First-principles data

At the r2SCAN+rVV10 level, InSe3 [No. 1] shows a total magnetic moment per atom of 0.0 Bohr magnetons per atom.
At the r2SCAN+rVV10 level, Na4P2Se6 [No. 64] shows a total magnetic moment per atom of 0.0 Bohr magnetons per atom.
At the r²SCAN level, AgSc3N [No. 15] shows a total magnetic moment per atom of 0.0 Bohr magnetons per atom.
According to r2SCAN+rVV10, InMgSc3 [No. 63] (remark: the magnetic order is undecided) has a total magnetic moment per atom of 0.2 Bohr magnetons per atom.